Calculated properties

[rev-vdW-DF2] Hf(NMe2)4 adsorbed on Ru(0001), with a full layer of H in fcc hollows, adsorbed without dissociation, 0.99/nm² (remark: partly dissociated, with a bond stretched by over 18%; a bond of the surface opens): shortest Hf-Ru bond length between adsorbate and surface = 3.19 angstrom